Calculated properties

Formula; Space group; Theory; Magnetic moment per atom [μB per atom]
BeSiO₃; R-3c; HSE06 hybrid DFT; 0.00